DFT results

When an Al_Mg center (3-fold site) in trigonal Mg₂AsI (space group P3m1, #156) ((0001) biaxial strain ε∥ = -0.75% (ordered-cell indexing), 1 of 18 sublattice sites) is calculated with DFT-PBEsol, the lattice constant a is 4.390 Å, the lattice constant c is 7.431 Å, the mean distance from the doped site to its 3 nearest neighbours is 2.422 Å and the change in volume per atom is 0.252 %.
We ran DFT-PBEsol on tetragonal VIr₃ (space group I4/mmm, #139) and found that its lattice constant a is 3.802 Å, its lattice constant c is 7.574 Å, its density is 19.04 g/cm³, its mean distance to the nearest neighbour is 2.683 Å and its shortest distance between two atoms is 2.683 Å.